Computed values

Within r2SCAN+U, SnNiCdO₄ (Imma, orthorhombic) is found to have a NN Sn–O separation of 2.04 Å, a NN Ni–O separation of 2.09 Å and a NN Cd–O separation of 2.16 Å.

S₄Br₂O₁₅ (P1, triclinic) was studied in r2SCAN+rVV10 shifted to the HSE06 gap, where its refractive index at 589 nm for light polarized at 48° to a equals 1.68, its refractive index for 589 nm light polarised at an angle of 13° to the b-axis equals 1.91 and its refractive index (589 nm, 34° from c) equals 2.08.